First-principles data

When neutral H at an interstitial site in rutile titania (O-rich environment, 24 atoms per supercell) is calculated with r²SCAN (remark: doubtful: it includes the strain energy of another functional's geometry), the ΔE_f is 0.50 eV.